Ca₂LaSiN (P4/mmm) by DFT-r2SCAN → σ_abs/V for a small spherical nanoparticle in water at λ = 400–700 nm 11 μm²/μm³, σ_abs/V for a small spherical nanoparticle in water at λ = 700–1350 nm 4.6 μm²/μm³
HTeO₃ (Pna2₁) by r2SCAN+rVV10 → B0 49 GPa